{"formula": "Mg6Pd2Zn intermetallic", "sg": "P-3m1, #164", "case": "silver incorporated on the magnesium sublattice (Ag_Mg) (next to 3 Mg, 3 Pd and 1 Zn), 1/24 substitution", "xc": "r²SCAN", "a [Å]": 4.615, "c lattice constant [Å]": 8.629, "relative variation of the volume per atom [%]": -0.455}
{"formula": "HfZrSSe3", "sg": "Cm, #8", "xc": "r²SCAN+D3(BJ)", "directionally averaged hole effective mass (harmonic mean) [m0]": 0.301}
{"formula": "Sr2PtZn intermetallic", "sg": "P21/m, #11", "case": "(100)-oriented surface, 5.8-Å-thick slab", "xc": "PBEsol", "workfunction [eV]": 3.01}
{"formula": "InSn3Bi", "sg": "P21/m", "xc": "HSE06", "calculated VBM–CBM gap [eV]": 0.00}
{"formula": "barium cadmium antimonide (Ba2CdSb2)", "sg": "Cmc21, #36", "case": "(100)-oriented surface, 4.9-Å-thick slab", "xc": "r²SCAN", "calculated VBM–CBM gap [eV]": 1.51}
{"formula": "TiNbNi2Zn2 intermetallic", "sg": "P-3m1, #164", "xc": "PBEsol", "calculated VBM–CBM gap [eV]": 0.00}
{"formula": "strontium ruthenium hydride (Sr2RuH6)", "sg": "Fm-3m, #225", "xc": "SevenNet-0 (machine-learned potential)", "isotropic aggregate VP [km/s]": 4.399, "polycrystalline shear wave velocity [km/s]": 2.259, "θD from elastic constants [K]": 326.1}
{"formula": "Ba4Se2IBr", "sg": "P2/m, #10", "case": "neutral iodine vacancy (V_I), 32-atom simulation cell, with respect to the elemental phases", "xc": "PET-OMAD-S (machine-learned potential)", "formation energy [eV]": 3.29}
{"formula": "magnesium zirconium antimonide (MgZrSb)", "sg": "I4/mmm, #139", "xc": "PET-OMat-S (machine-learned potential)", "lowest zone-center optical phonon frequency (negative if imaginary) [cm^-1]": 87.86}
{"formula": "Cu2CdSiSe4", "sg": "Pmn21, #31", "case": "ruthenium incorporated on the cadmium sublattice (Ru_Cd), 1/4 substitution", "xc": "r²SCAN", "a [Å]": 8.113, "lattice parameter b [Å]": 6.698, "c lattice constant [Å]": 6.466, "avg. dopant–NN distance (4 neighbors) [Å]": 2.442, "relative variation of the volume per atom [%]": -2.016}
{"formula": "Hf4NiSn intermetallic", "sg": "P4/mcc, #124", "case": "bismuth incorporated on the tin sublattice (Bi_Sn), 1/4 substitution", "xc": "rev-vdW-DF2", "remark": "doubtful: it includes the strain energy of another functional's geometry", "ΔE_sub [eV]": 0.73}
{"formula": "PdNi4S8", "sg": "F-43m", "xc": "PET-OMat-S (machine-learned potential)", "Voigt–Reuss–Hill shear modulus [GPa]": 27.48, "Young's modulus (Voigt–Reuss–Hill average) [GPa]": 73.93, "elastic stiffness c11 [GPa]": 105.1, "elastic stiffness c12 [GPa]": 66.85, "elastic stiffness c44 [GPa]": 35.02, "polycrystalline Poisson's ratio ν (Hill average)": 0.345}
{"formula": "Zr6PdSn2", "sg": "P31m", "case": "neutral Sn vacancy, 27-atom cell, from the pure elements", "xc": "PBEsol", "formation energy [eV]": 3.93}
{"formula": "Mg2Cu5Ga4 intermetallic", "sg": "Fmmm, #69", "case": "neutral copper-on-magnesium antisite (Cu_Mg), 33 atoms per supercell", "xc": "PBEsol", "density of electronic states g(E) within roughly 0.4 eV on either side of the Fermi level [states/eV per atom]": 0.293}
{"formula": "LuPtAl intermetallic", "sg": "Pnma, #62", "case": "zirconium incorporated on the lutetium sublattice (Zr_Lu), 1/8 substitution", "xc": "vdW-DF", "density of electronic states g(E) within roughly 0.4 eV on either side of the Fermi level [states/eV per atom]": 0.512}
{"formula": "barium strontium rhodium germanide (BaSrRhGe)", "sg": "R3m, #160", "xc": "r²SCAN+SOC", "cell volume per atom [Å³/atom]": 35.3}
{"formula": "CsCl-type VTc", "case": "cadmium incorporated on the technetium sublattice (Cd_Tc), 1/16 substitution", "xc": "PET-OMat-S (machine-learned potential)", "ΔE_sub [eV]": 2.20}
{"formula": "Pb3SeTe2", "sg": "Pmmn", "case": "(100) surface, 4.5 Å film", "xc": "PBEsol", "calculated VBM–CBM gap [eV]": 0.97}
{"formula": "ScRuPtSn intermetallic", "sg": "I-4m2, #119", "xc": "optB88-vdW", "density of electronic states g(E) within roughly 0.2 eV on either side of the Fermi level [states/eV per atom]": 0.270, "⟨vF⟩ [10⁵ m/s]": 7.197}
{"formula": "BeTl2GeTe4", "sg": "I-42m, #121", "case": "(001)-oriented surface, 9.8-Å-thick slab", "xc": "HSE06", "surface formation energy [J/m2]": 0.46}
{"formula": "Ga2AlPSb2", "sg": "P1, #1", "case": "neutral aluminum-on-gallium antisite (Al_Ga) (site 2 of 4), 36-atom simulation cell, with respect to the elemental phases", "xc": "r²SCAN", "formation energy [eV]": -0.26}
{"formula": "Ti2WMoC4", "sg": "R3m", "case": "(11-20) surface, 7.6 Å film", "xc": "HSEsol", "remark": "doubtful: it includes the strain energy of another functional's geometry", "surface formation energy [J/m2]": 3.27}
{"formula": "yttrium boride (YB)", "sg": "Cmcm, #63", "xc": "HSE06", "density of electronic states g(E) within roughly 0.2 eV on either side of the Fermi level [states/eV per atom]": 0.491, "⟨vF⟩ [10⁵ m/s]": 5.080}
{"formula": "Pd2AsTe", "sg": "P-6m2, #187", "case": "(11-20)-oriented surface, 7.9-Å-thick slab", "xc": "WC", "workfunction [eV]": 4.74}
{"formula": "Co2AsTe2", "sg": "P63/mmc, #194", "case": "two-dimensional (2D) nanosheet, 1-layer-thick film", "xc": "LDA", "remark": "doubtful: it includes the strain energy of another functional's geometry", "enthalpy of formation [eV/atom]": -0.12}
{"formula": "AgAu3Al4S2Te6", "sg": "P1", "xc": "PBEsol", "enthalpy of formation [eV/atom]": -0.32}
{"formula": "LaFe2PN", "sg": "Cmcm, #63", "xc": "PBEsol", "cell volume per atom [Å³/atom]": 13.1}
{"formula": "LaPdZnGe2", "sg": "I-4m2", "case": "Ga substituting for Zn, 1 in 5", "xc": "r²SCAN", "a [Å]": 4.274, "c lattice constant [Å]": 10.62, "avg. dopant–NN distance (4 neighbors) [Å]": 2.577, "relative variation of the volume per atom [%]": 0.273}
{"formula": "copper tin antimonide (CuSnSb)", "sg": "P3m1, #156", "case": "(11-20)-oriented surface, 10.1-Å-thick slab", "xc": "PBEsol", "surface formation energy [J/m2]": 0.74}
{"formula": "beta-MgMoO4", "sg": "C2/m, #12", "case": "cobalt incorporated on the magnesium sublattice (Co_Mg) (site 2 of 2), 1/8 substitution", "xc": "r²SCAN", "total spin moment ms of the cell [μB]": 3, "maximum local spin moment [μB]": 2.628}
{"formula": "Sn2ZrF8", "sg": "C2/m", "xc": "r²SCAN0", "calculated VBM–CBM gap [eV]": 5.97}
{"formula": "BaSrAg6In intermetallic", "sg": "P3m1, #156", "xc": "r²SCAN", "density ρ [g/cm^3]": 7.564, "mean NN distance [Å]": 2.957, "a [Å]": 6.314, "c lattice constant [Å]": 6.276, "mean interatomic distance between strontium and its 18 nearest neighbouring atoms [Å]": 3.619, "mean interatomic distance between barium and its 18 nearest neighbouring atoms [Å]": 3.627}